DFT results

amorphous InGaZnO4 of low density (5.24 g/cm³), Ga atom (bonded to 4 O; 3.82 Å from the defect) at interstitial H (charge -1; as H on metal; nearest metals Ga at 1.6 Å, Zn at 1.8 Å, Ga at 3.0 Å, Zn at 3.2 Å and Ga at 3.3 Å) by DFT (r2SCAN) (remark: such values missed their lab check; a learned potential made the glass; usually not the lowest form at this charge) => ⁷¹Ga quadrupole coupling C_Q (eQV_zz/h) 9.9 MHz, EFG asymmetry parameter η 0.25